DFT results

DFT (PBEsol) run on Ge2 Hf1 Ti1 [Pmma], uniaxially strained by -1.2% along [001] (remark: doubtful) finished: strain energy E_s = 0.861 meV atom⁻¹
PET-OMAD-S (machine-learned potential) run on Mo1 W1 [Cmmm], (010) in-plane biaxial strain of -1.5% finished: strain energy E_s = 9.448 meV atom⁻¹, mean biaxial stress (tension positive) = -6.732 GPa
PET-OMAD-S (machine-learned potential) run on Mo1 N2 Zr1 [P-6m2], uniaxially strained by +0.5% along [1-100] finished: strain energy E_s = 0.214 meV atom⁻¹, uniaxial tensile stress (negative in compression) = 1.353 GPa
SevenNet-0 (machine-learned potential) run on HfTi2Nb3N6 [C2/m], -1% uniaxial strain along [001] finished: strain energy E_s = 0.659 meV atom⁻¹, uniaxial tensile stress (negative in compression) = -1.871 GPa
DFT (PBE) run on 8H-ZnS [P63mc], uniaxially strained by +3% along [0001] finished: strain energy E_s = 6.360 meV atom⁻¹, uniaxial tensile stress (negative in compression) = 3.372 GPa
DFT (r2SCAN) run on Al1 In1 O6 Zn3 [R3m], (0001) in-plane biaxial strain of -1% finished: strain energy E_s = 2.286 meV atom⁻¹, mean biaxial stress (tension positive) = -3.001 GPa
DFT (PBEsol) run on Mo1 O6 W1 [Pmm2], uniaxial [001] strain of +1.5%, laterally clamped finished: strain energy E_s = 1.008 meV atom⁻¹, uniaxial tensile stress (negative in compression) = 2.173 GPa
DFT (PBEsol) run on Cr1 N2 Nb1 [P4/mmm], uniaxially strained by +3% along [100] (remark: doubtful) finished: strain energy E_s = 10.32 meV atom⁻¹
DFT (PBEsol) run on Ge1 Si5 W3 [Fmm2], +4.5% biaxial strain parallel to (001), zero out-of-plane strain finished: strain energy E_s = 84.11 meV atom⁻¹, mean biaxial stress (tension positive) = 19.77 GPa
GFN1-xTB (tight binding) run on Al2PAs [P-4m2], -1% uniaxial strain along [110] finished: strain energy E_s = 0.387 meV atom⁻¹, uniaxial tensile stress (negative in compression) = -0.564 GPa
MACE-MPA-0 (machine-learned potential) run on Fe13 Mn3 [P4/mmm], (001) in-plane biaxial strain of -1.5% finished: strain energy E_s = 2.700 meV atom⁻¹, mean biaxial stress (tension positive) = -2.377 GPa
DFT-LDA run on C [R-3m], (0001) in-plane biaxial strain of -1.6% finished: strain energy E_s = 18.55 meV atom⁻¹, mean biaxial stress (tension positive) = -21.83 GPa